Crystal  Space group  Case  Functional  Remark  Average layer spacing d$_{avg}$ [Å]
TaSnS4  P2/m  -  r2SCAN+D3(BJ)  -  5.776
Y$_2$Bi$_2$Se$_3$Te$_3$  No. 8  -  PBE+D3(BJ)  -  9.910
1T-PtSe2  P-3m1  sheet, 2 layers  rev-vdW-DF2  doubtful  5.206
Ta2PdS6  C2/m  -  rev-vdW-DF2  -  5.830
HfVS$_4$ (hafnium vanadium sulfide)  No. 13  -  PBE+D3(BJ)  -  5.622
NbMoS$_4$ (niobium molybdenum sulfide)  No. 8  -  PBE+D3(BJ)  -  5.873
AgCuI$_2$ (silver copper iodide)  No. 11  -  PBE+D3(BJ)  -  6.063
CrNbSe$_4$ (chromium niobium selenide)  No. 10  -  rev-vdW-DF2  -  6.148